Simulation summary

With HSE06 on r²SCAN+rVV10 geometries, we obtain for tetragonal (P42/nmc) Hf0.5Zr0.5O2 with In on 12.5% of the cation sites and Ta on 12.5% of the cation sites (stress-free, one quasi-random Hf12Zr12In4Ta4O64 cell) (remark: the same calculation in r2SCAN+rVV10 missed its lab check) an energy relative to the polar Pca21 phase of 37.8 meV per formula unit.
Calculations on an In atom (bonded to 5 O and 1 H; to 5 O without the defect; 1.97 Å from the defect) at interstitial H (charge -1; as H on metal; nearest metals In at 1.9 Å, In at 2.0 Å, Zn at 3.3 Å, Zn at 3.3 Å and Ga at 3.3 Å) in InGaZnO₄ (amorphous) with HSE06 on r²SCAN geometries (remark: such values missed their lab check, which had only other elements; a learned potential made the glass; usually not the lowest form at this charge) yield a quadrupole coupling C_Q of ¹¹⁵In of 202 MHz.